DFT results

compound	symmetry	system	functional	remark	substitutional energy [eV]
ordered Ga₀.₇₅Al₀.₂₅As₀.₇₅Sb₀.₂₅	Pmm2	Si on the As site (Si_As) (site 1 of 3), substituted fraction x = 1/12	PET-MAD-S 1.6 (machine-learned potential)	-	1.4
NiAl₂O₄ spinel	-	Sb on the Ni site (Sb_Ni), substituted fraction x = 1/4	RPBE	doubtful: it includes the strain energy of another functional's geometry	1.6
ordered GaSe₀.₅S₀.₅	P3m1	Br on the Se site (Br_Se) (site 2 of 2), substituted fraction x = 1/8	PBE+D3(BJ)	-	0.8
B2 MnZn	Pm-3m	Ga substituting for Zn, 1 in 16	r²SCAN+rVV10	doubtful: it includes the strain energy of another functional's geometry	-0.1